First-principles data

InGaZnO4 (amorphous, low density, 5.53 g/cm³), Ga atom (bonded to 4 O; 3.51 Å from the defect) at interstitial H (charge -1; as H on metal; nearest metals Zn at 1.6 Å, Ga at 2.0 Å, Zn at 3.0 Å, Zn at 3.1 Å and In at 3.2 Å) by DFT-r2SCAN (remark: not checked against measurements; a learned potential made the glass; usually not the lowest form at this charge; without the cell's charged background, about 0.2 eV higher per unit of positive charge; with the core hole its sign may differ) -> Ga 1s binding energy shift without final-state effects, relative to the Ga average in the defect-free film -0.48 eV, Ga 1s BE shift (initial state only, same atom, defective minus pristine) -0.15 eV
GeHfNi [Pnma], r²SCAN geometry, b < a < c setting by PBEsol + Boltzmann transport with a constant mean free path (remark: the same calculation in r2SCAN missed its lab check; so anisotropic that a polycrystal's value can lie far from the mean) -> weak-field ordinary Hall coefficient at 295 K with the magnetic field along the a axis -124 ×10⁻¹⁰ m³/C, weak-field ordinary Hall coefficient at 295 K with the magnetic field along the b axis -14.4 ×10⁻¹⁰ m³/C, ordinary weak-field Hall coefficient at 295 K with the field along the c axis (negative for electron-like carriers) 80.8 ×10⁻¹⁰ m³/C, 295 K ordinary Hall coeff. (low field, avg. over directions, − for electrons, + for holes) -19.1 ×10⁻¹⁰ m³/C
gas-phase abstraction Cu(acac)2 + CH3 → Cu(CH3C(O)CHC(CH2)O)(acac) + CH4, acac: acetylacetonate by ωB97X-D3(BJ) -> ΔS of reaction at 1 bar and 298 K 2.5 J/(mol K), zero-point vibrational energy contribution to the heat of reaction 5.0 kJ mol⁻¹
single Zn impurity atom in glassy SiOₓ with x = 1.5, ensemble mean over amorphous models, lowest-energy site in each by DD-PBE0 on r2SCAN geometries (remark: not checked against measurements; the glass is a bond-switching model) -> E(+2/0) - E_VBM 1.86 eV
(101) surface of α-cristobalite SiO2 with a single-silanol density of 4.9 nm⁻², N atom (in a molecule with no bond to the surface; bonded to 2 H and N; accepting an H bond from O; one of 2 alike) of intact adsorbed N2H4, adsorbed at a surface density of 0.61 × 10¹⁴ per cm² by r2SCAN ΔSCF on r2SCAN+rVV10 geometries (remark: its lab check passed, but had no case like this) -> N 1s binding energy (referenced to the vacuum level of the adsorbate-free surface, calibrated to one measured line) 406.74 eV
N3≡Ga• dangling bond near the Al2SiO5/GaN(0001) interface, 0.9 Å into the GaN from interface 1, the Ga face, (0001), of GaN against Al2SiO5, total charge 0, reaction: Ga• + H2 → Ga-H + H by HISS (remark: one path at one site in one model; the end was held apart, and is no minimum; the released atom ends up bonded, not free; not checked against measurements) -> final-state energy on the reaction path, measured from the unreacted neutral dangling bond and isolated H2 1.49 eV
polar Pca2₁ Hf0.5Zr0.5O2 with cation-site Ta and anion-site N fractions of 6.25% and 3.12% respectively, fully relaxed, one Hf15Zr15Ta2O62N2 SQS, uniform shift-across (SA) switching path through Pbcm, O passing through the cation planes by DFT (LDA) (remark: the same calculation in r2SCAN+rVV10 missed its lab check; real films switch at far lower fields) -> ideal coercive field from the steepest point of the switching energy profile, forward 17.3 MV/cm, intrinsic coercive field for backward switching, from the steepest slope of the energy path 17.6 MV/cm
gas-phase reaction MoOF4 + Si(NH2)4 → Mo(OSi(NH2)3)(NH2)F4, second reactant: a molecular model of an amino group; surface modeled: silicon nitride by ωB97M-V//ωB97X-D3(BJ) (remark: not checked against measurements) -> molar reaction enthalpy ΔrH at T = 298 K -30.2 kJ mol⁻¹, reaction Gibbs free energy (T = 100 °C, p = 1 bar) 29.3 kJ mol⁻¹, reaction Gibbs free energy (T = 200 °C, p = 1 bar) 46.0 kJ mol⁻¹, reaction Gibbs free energy (T = 300 °C, p = 1 bar) 62.7 kJ mol⁻¹, reaction Gibbs free energy (T = 400 °C, p = 1 bar) 79.3 kJ mol⁻¹